Calculated properties

Fr₂PbF₄ (I4/mmm, #139)
functional: r2SCAN shifted to the HSE06 gap
ordinary index no at 589 nm (E ⊥ c): 1.69
refractive index at 589 nm for light polarized along c: 1.68

Ag6MnF12 (R-3)
functional: r2SCAN+U
shear modulus: 9.8 GPa
elastic modulus: 27.9 GPa
Poisson's ratio: 0.43
mass density: 5.59 g cm⁻³
B: 63.1 GPa
A^U: 0.39

La₂HfCo₉ (R3̄m, #166)
functional: r²SCAN
DOS at the Fermi level: 0.93 per eV per atom

Cs₂YbP₂O₇ (Cm, #8)
functional: HSE06
calculated Eg: 2.33 eV

La₂BiAs (P6₃/mmc, #194)
functional: r2SCAN+rVV10
interband ε2 at 0.5 eV: 9.2
interband ε2 at 0.75 eV: 9.2
interband ε2 at 1 eV: 8.0
interband ε2 at 1.25 eV: 8.4
interband ε2 at 1.5 eV: 9.4
interband ε2 at 2 eV: 8.7

Li₉Mg₃(PO₄)₄F₃ (P6₃, #173)
functional: r²SCAN
hole mass parallel to the c-axis: 3.3 m_e

Ta₃SnC₂ (P6₃/mmc, #194)
functional: r²SCAN
mean atoms-in-molecules (AIM) charge on Ta: 1.53 e
mean atoms-in-molecules (AIM) charge on Sn: -0.60 e
mean atoms-in-molecules (AIM) charge on C: -1.99 e

La₈Ni₂Ir (C2/m, #12)
functional: r²SCAN
calculated Eg^SOC: 0.00 eV